First-principles data

Q: What does PET-OMat-S+D3(BJ) (machine-learned potential) give for GaAlBAs2P in P1 (P1 order with 56% unlike pairs)?
A: The cell volume per atom is 18.6 Å^3/atom.

Q: What does r2SCAN give for potassium beryllium fluoride (KBe2F5) in C2 (under uniaxial strain of -1% in the [001] direction)?
A: The cell volume per atom is 12.8 Å^3/atom.